Calculated properties

A (100)-oriented surface of Hg3STe2 [I-4m2, no. 119] (d_slab = 6.7 Å) was studied in r²SCAN, where its electron affinity χ equals 4.50 eV.

Within TASK, a (001)-oriented surface of ullmannite-type IrSbSe [P213, no. 198] (d_slab = 6.2 Å) is found to have an E_vac − E_VBM of 4.82 eV.

A (11-20)-oriented surface of Al2B3P4As [R3m, no. 160] (d_slab = 6.9 Å) was studied in GGA-PBEsol, where its theoretical E_g equals 0.72 eV.

SnGe3Si2N8 [C2/m, no. 12] was studied in B1WC, where its theoretical maximum bandgap in the neighbourhood of the Fermi energy equals 2.995 eV and its theoretical HOMO-LUMO gap equals 2.995 eV.

A (11-20)-oriented surface of MgZnIn [P-6m2, no. 187] (d_slab = 9.3 Å) was studied in PET-OMat-S (machine-learned potential), where its E_surf equals 0.50 J m⁻².

A thin film exposing the (001) face of Sr3Rh4Zn2 (approximately 8 Å thick, indexed in the ordered unit cell, with Pt on the outermost Rh sites) was studied in LDA (remark: doubtful), where its N(E) within ~0.2 eV of E_F equals 0.747 states/eV per atom.

A neutral vacancy on the W sublattice (VW) (next to 6 Mo and 2 W) in Nb2W5Mo5 [C2/m, no. 12] (36-atom host supercell, chemical potentials taken from the elemental phases) was studied in r²SCAN, where its E_f equals 4.29 eV.

The (010) surface of Ga3Al2As4Sb [Cm] (4.1 Å film) was studied in HSE06, where its theoretical E_g equals 2.27 eV.

Within AM05, a substitutional Re impurity at the Cu site (ReCu) (site 1 of 2) in kesterite Cu2ZnGeS4 [I-4, no. 82] (on 1 of 10 sublattice sites) (remark: doubtful: it includes the strain energy of another functional's geometry) is found to have a substitution energy E_sub of 3.31 eV.

Within r2SCAN+SOC, a (11-20)-oriented surface of Zr3NbC2N2 [R-3m, no. 166] (d_slab = 4.8 Å) is found to have a WF of 3.07 eV.

Within GGA-PBEsol, a (11-20)-oriented surface of RuCo3 [P-6m2, no. 187] (d_slab = 5.1 Å) is found to have a WF of 4.63 eV.

Within HISS, a (001)-oriented surface of SrHN [Cmcm, no. 63] (d_slab = 10.8 Å) (remark: doubtful: it includes the strain energy of another functional's geometry) is found to have an E_surf of 0.34 J m⁻².